Simulation summary

[r2SCAN on r2SCAN+rVV10 geometries] 2×1-reconstructed Si(100) slab with both atoms of every dimer singly F-terminated, surface Si atom (bonded to F and 2 Si, and to O of the adsorbate; 1.4 Å below the adsorbate-free surface's top heavy atom; Si-F 1.61 Å, Si-Si 2.35 Å, Si-adsorbate O 1.65 Å) beside reacted H2O2 (split into 2 × OH (on Si)), adsorbed at an areal density of 0.85/nm² (remark: other products may be lower): initial-state Bader charge of Si (no core hole) = 1.54 e, Bader charge of Si with the core hole (hole charge included) = 0.87 e
[r2SCAN on r2SCAN+rVV10 geometries] amorphous SiO2 with 4.1 Si-CH3 per nm², surface Si atom (bonded to 4 O, and to O of the adsorbate; 3.2 Å below the adsorbate-free surface's top heavy atom) beside intact adsorbed AlMe2(OiPr), coverage 0.69 per nm² (remark: one small patch, and a learned potential made the glass): initial-state Bader charge of Si (no core hole) = 3.24 e, Bader charge of Si with the core hole (hole charge included) = 3.42 e